Simulation summary

| Compound | Symmetry | Functional | Result |
|---|---|---|---|
| orthorhombic ordered GaTa$_{0.5}$Nb$_{0.5}$O$_{4}$ | Cmmm | DFT-r2SCAN | direction-averaged hole mass m$_{h}$ (harmonic mean) 1.745 m0 |
| orthorhombic ordered Ge$_{0.2}$Si$_{0.8}$C | Imm2 | GFN1-xTB (tight binding) | volume per atom 11 Å^3/atom |
| hexagonal NaTlTe$_{2}$ | P$\bar{6}$m2 | DFT-r2SCAN | volume per atom 36 Å^3/atom |
| tetragonal BaCa$_{2}$La | P4/mmm | DFT-PBEsol | formation energy per atom 0.1 eV/atom |